Computed values

Within ωB97M-V/SMD//B3LYP-D4, the intermediate in the aqueous cleavage of the Ti-O bond of Ti(OH)3-OTi(OH)3 (a cluster model of TiO2) by H3PO4 (4 further explicit waters, etchant at 1 mol/L, a path on which the metal first binds the new group; at this point: with the bond whole and a new group other than water on the metal) is found to have a WBI of the Ti–O bond to the leaving group of 0.85, an IAO atomic charge at the Ti centre of 1.47 e and an intrinsic atomic orbital (IAO) charge of the departing oxygen of -0.70 e.
Within ωB97M-V/SMD//B3LYP-D4, the second transition structure along the aqueous reaction pathway for F⁻-mediated Ti–O scission in TiO2 modeled as a Ti(OH)3-OTi(OH)3 cluster (6 further explicit waters, etchant at 1 mol/L, a path on which the metal first binds the new group; at this point: Ti-O breaks) is found to have a WBI of the Ti–O bond to the leaving group of 0.10, an IAO atomic charge at the Ti centre of 1.48 e and an intrinsic atomic orbital (IAO) charge of the departing oxygen of -0.69 e.